First-principles data

Ga₂AlPAs₂ (I-4m2), (001) biaxial strain, ε = +0.8% by GGA-PBEsol => total energy per atom referenced to zero strain 0.938 meV per atom, mean in-plane stress σ∥ (positive = tensile) 0.931 GPa
Al₄AsSb₃ (P-4m2), under uniaxial strain of +1% in the [100] direction by LDA => total energy per atom referenced to zero strain 0.730 meV per atom, uniaxial tensile stress (negative in compression) 0.854 GPa
HgBe₃S₂Se₂ (Pmm2), (001) in-plane biaxial strain of +1.6%, no out-of-plane cell relaxation by r²SCAN => total energy per atom referenced to zero strain 4.808 meV per atom, mean in-plane stress σ∥ (positive = tensile) 2.542 GPa
GeC (R-3m), -0.5% biaxial strain in the (0001) plane by GGA-PBEsol => total energy per atom referenced to zero strain 0.914 meV per atom, mean in-plane stress σ∥ (positive = tensile) -2.295 GPa
MgCdSeS (Pmm2), (001) biaxial strain, ε = -2.25% by r²SCAN+D4 => total energy per atom referenced to zero strain 9.756 meV per atom, mean in-plane stress σ∥ (positive = tensile) -3.524 GPa
KInS (P2₁/m), (001) biaxial strain, ε = +1% by PET-OMat-S (machine-learned potential) => total energy per atom referenced to zero strain 0.455 meV per atom, mean in-plane stress σ∥ (positive = tensile) 0.194 GPa
CsCdTlCl6 (P312), +1.5% biaxial strain in the (0001) plane by r²SCAN+rVV10 => total energy per atom referenced to zero strain 1.235 meV per atom, mean in-plane stress σ∥ (positive = tensile) 0.399 GPa
AgZnVO4 (I-4), +1.6% biaxial strain in the (100) plane by LDA => total energy per atom referenced to zero strain 1.589 meV per atom, mean in-plane stress σ∥ (positive = tensile) 1.110 GPa
cubic perovskite SrSiO₃, under uniaxial strain of -0.8% in the [110] direction by LDA => total energy per atom referenced to zero strain 0.838 meV per atom, uniaxial tensile stress (negative in compression) -3.506 GPa
Bi3AsSe6 (R3m), +2% biaxial strain in the (0001) plane by SevenNet-0+D3(BJ) (machine-learned potential) => total energy per atom referenced to zero strain 4.370 meV per atom, mean in-plane stress σ∥ (positive = tensile) 1.297 GPa
Sc₃N₂ (P-3m1), (0001) biaxial strain, ε = +1.5% by PET-OMat-S (machine-learned potential) => total energy per atom referenced to zero strain 6.411 meV per atom, mean in-plane stress σ∥ (positive = tensile) 4.700 GPa
HfSnS₄ (P-3m1), (0001) biaxial strain, ε = +1% by r²SCAN+D3(BJ) => total energy per atom referenced to zero strain 2.271 meV per atom, mean in-plane stress σ∥ (positive = tensile) 1.674 GPa
W₃MoS₂Se₆ (P3m1), (0001) biaxial strain, ε = +1.5% by rVV10 => total energy per atom referenced to zero strain 6.167 meV per atom, mean in-plane stress σ∥ (positive = tensile) 3.119 GPa
RbBa₂TaO₅ (Immm), (010) biaxial strain, ε = -1.6% by SevenNet-l3i5+D3(BJ) (machine-learned potential) => total energy per atom referenced to zero strain 5.643 meV per atom, mean in-plane stress σ∥ (positive = tensile) -3.200 GPa
Al (Fm-3m), -3.6% uniaxial strain along [111] by HSE06 (remark: doubtful) => total energy per atom referenced to zero strain 7.759 meV per atom
BiSbOS₂ (P4/nmm), (001) in-plane biaxial strain of +3%, no out-of-plane cell relaxation by rVV10 => total energy per atom referenced to zero strain 22.39 meV per atom, mean in-plane stress σ∥ (positive = tensile) 5.074 GPa